Simulation summary

GGA-PBEsol gives TaLaMg₂O₆ (space group R3̄) (at 2.5 gigapascals) a theoretical bandgap energy of 4.30 eV. HSE gives Co₂Fe₂Si (space group R3̄m) a theoretical bandgap energy of 0.00 eV.